DFT results

Al3Hf [I4/mmm, #139], jump of one matrix aluminum atom into an adjacent vacant aluminum site, 2.96 Å jump with fractional vector 0, -0.5, 0.25, from the 2b Al site to the 4d Al site, D022 structure
functional: PBEsol + a wind-force scattering model
remark: the same calculation in r2SCAN missed its lab check; the scattering model may not suit this case; its sign is often wrong in transition metals
electron-wind coefficient K, the wind's effective charge times the resistivity (negative if pushed along the electron flow) (current along the jump): -268 μΩ cm

amorphous InGaZnO4 of low density (5.24 g/cm³), H on metal at an O vacancy holding one H (charge -1; with two electrons trapped on metals)
functional: HSE06 on r²SCAN geometries
remark: such values missed their lab check, which had only other elements; a learned potential made the glass; some sites may ionize in a larger cell; some sites include a lasting rearrangement of the glass; most sites are probably less stable than at charge +1
size of the quadrupole coupling C_Q of ²H (mean over the 6 sites where it's bonded to 1 In and 1 Zn): 0.064 MHz

CH3* on Ir(111), 1.03 nm² cell
functional: rev-vdW-DF2
work function (1.0 per nm²): 5.55 eV
mean Bader charge per adsorbate (1.0 per nm²): -0.10 e
work function (3.9 per nm²): 5.13 eV
mean Bader charge per adsorbate (3.9 per nm²): -0.12 e
work function (5.8 per nm²): 4.97 eV
mean Bader charge per adsorbate (5.8 per nm²): -0.13 e

amorphous TiO2 with 4.1 OH per nm², reaction OH* + BuSH → SBu* + H2O (BuSH = butanethiol), 1.46 nm² cell
functional: r²SCAN+rVV10
remark: this method missed its lab check on barriers; one patch of a glass that a learned potential made
activation barrier (from the adsorbed state): 0.31 eV
transition-state energy (relative to the separated reactants): -0.81 eV

bare Ru(0001) surface relative to amorphous Ta2O5 with 4.7 OH nm⁻², initial uptake of RuO4 with no inhibitor, precursor at 10 Pa
functional: transition-state theory on optB88-vdW//r²SCAN+rVV10 (no better than guessing on published processes)
remark: r2SCAN+rVV10 missed its lab check on sticking probabilities; first steps on ideal surfaces, not a film's selectivity; one patch of a glass that a learned potential made; the limits are for a further step that takes 1 s or no time; the slab has a lower form; this approach missed its lab check on selectivity; uptake on Ru(0001) may be too high; uptake on Ta2O5 may be too low
lower limit of log10 of the uptake rate on Ru(0001) over that on Ta2O5 (150 °C): 13.4
lower limit of log10 of the uptake rate on Ru(0001) over that on Ta2O5 (250 °C): 11.8
lower limit of log10 of the uptake rate on Ru(0001) over that on Ta2O5 (350 °C): 10.6
upper limit of log10 of the uptake rate on Ru(0001) over that on Ta2O5 (150 °C): 22.6
upper limit of log10 of the uptake rate on Ru(0001) over that on Ta2O5 (250 °C): 21.6
upper limit of log10 of the uptake rate on Ru(0001) over that on Ta2O5 (350 °C): 21.0

bare TiN(100), reaction MoOF4 → MoOF3* + F* at a full inhibitor layer of aniline (bound by aniline → C6H6N* + ½ H2; 4.5 per nm²), 1.78 nm² cell
functional: optB88-vdW//r²SCAN+rVV10
remark: not checked against measurements; other bonds change too; the inhibitors move aside, over an unknown barrier
reaction energy (from the separated reactants to the adsorbed products): -3.04 eV

the reaction SiHI3* → SiHI2* + I* on Si-terminated NbSi2(10-12)
functional: r²SCAN+rVV10//rev-vdW-DF2
remark: the same calculation in rev-vdW-DF2 missed its lab check; an adsorbate has partly split; the barrier may be too low, as DFT didn't follow the whole path
activation barrier from the adsorbed reactant: 0.04 eV

HfO2 (polar orthorhombic, Pca2_1) with Si on 6.25% of cation sites, dopants filling adjacent cation planes in turn, the planes perpendicular to the orthorhombic c axis of the polar phase, stress-free, Hf30Si2O64 cell, uniform polarization reversal with the polar and spacer layers swapping roles
functional: LDA
remark: not checked against measurements; another path to the same state is lower
switching barrier: 83.9 meV per formula unit

the fourth transition state in the aqueous cleavage of the Si-N bond of Si(NH2)2(OH)-NHSiH3 (a cluster model of silicon nitride) by water, 3 further explicit waters, in pure water, associative path; at this point: H transfer
functional: B3LYP-D4/C-PCM
Si-N distance (bond to the leaving group): 2.046 Å
magnitude of the imaginary frequency: 811 cm-1

EtOH adsorbed on amorphous SiO2 with 4.1 OH per nm², coverage 0.69 per nm², intact
functional: CCSD(T)-corrected RPA+rSE//r²SCAN+rVV10
remark: this method missed its lab check; one small patch, and a learned potential made the glass; the surface is metastable, as it has a lower form
adsorption energy (negative if bound): -0.91 eV

perovskite-phase BaTiO3 with Zr occupying 1 of the Ti sites in 8 formula units, stress-free, space group R3m, pseudocubic axes a ≤ b ≤ c
functional: PBEsol
remark: not checked against measurements; the cell is polar, so this may be a frozen ferroelectric's response; includes local shifts around the defects
ionic polarization from formal charges: 21.5 μC/cm²

amorphous form of In2O3, O atom (of a hydroxyl; neighbours In at 2.25 Å (which has 5 O), In at 2.30 Å (6 O), In at 2.35 Å (6 O); H at 0.996 Å; 1.0 Å from the defect) at interstitial H (charge +1; as a hydroxyl; nearest metals In at 2.6 Å, In at 2.6 Å, In at 2.9 Å, In at 3.0 Å and In at 3.2 Å)
functional: r²SCAN
remark: not checked against measurements; a learned potential made the glass; without the cell's charged background, about 0.2 eV higher per unit of positive charge; with the core hole its sign may differ
initial-state O 1s binding-energy shift (relative to its element's mean in the defect-free film): 0.83 eV
initial-state O 1s binding-energy shift (relative to the same atom without the defect): 1.20 eV